When the (100) surface of Ti2Mo2CN (Imm2) (6.3 Å film) is calculated with DFT-PBE, the surface energy is 2.01 J/m².
When a 2D form of 1T-chromium ditelluride (thickness 1 layer) is calculated with PW91, the net moment is 0.80 μB per atom.
When SrPdPtAs2 (110) (P4/nmm, #129) (film thickness 4.4 Å) is calculated with DFT-PBE (remark: doubtful: it includes the strain energy of another functional's geometry), the surface energy is 0.62 J/m².
When ordered Mg2Si0.5Ge0.5 (11-20) (R-3m, #166) (film thickness 11.2 Å) is calculated with DFT-PBEsol, the surface energy is 0.89 J/m².